Computed values

amorphous HfO2 with a surface F density of 6.7 nm⁻², reaction Ru(tmm)(CO)3 → Ru(tmm)(CO)2* + CO (Ru(tmm)(CO)3 = tricarbonyl(trimethylenemethane)ruthenium), supercell area 1.19 nm², p_gas = 10 Pa
functional: transition-state theory on HSE06-D3(BJ)//r2SCAN+rVV10
remark: r2SCAN+rVV10 missed its lab check on sticking probabilities; one patch of a glass that a learned potential made; the slab has a lower form
log10 of the net rate per site in s⁻¹ at 150 °C, for this reaction in the absence of competing ones: -11.1
log10 of the net rate per site in s⁻¹ at 250 °C, for this reaction in the absence of competing ones: -9.2
log10 of the net rate per site in s⁻¹ at 350 °C, for this reaction in the absence of competing ones: -7.8
log10 of the net rate per site in s⁻¹ at 450 °C, for this reaction in the absence of competing ones: -6.9